Computed values

Calculations on gaseous [InBr3]2 with PBE0-D3(BJ) yield a d_min(In-Br), central atom to ligand of 2.438 Å, a d_max(In-Br), center to ligand of 2.648 Å, an IAO charge on the central In of 0.73 e, a Bader partial charge on the In centre of 1.45 e and a distance between the two central atoms of 3.713 Å.
Calculations on gaseous InBr3⁺ (doublet, cation of: indium tribromide) with ωB97X-D3(BJ) yield a length of the shortest bond between central In and ligand Br of 2.346 Å, a maximum centre-to-ligand In–Br distance of 2.484 Å, a minimum bond angle θ(Br–In–Br) of 73 degrees and a maximum bond angle θ(Br-In-Br) of 144 degrees.
Calculations on gaseous InBr3(SMe2) with PBE0-D3(BJ) yield a d_min(In-Br), central atom to ligand of 2.470 Å, a d_max(In-Br), center to ligand of 2.489 Å, a r(In-S) between the central atom and the ligand of 2.628 Å, an IAO charge on the central In of 0.69 e and a Bader partial charge on the In centre of 1.43 e.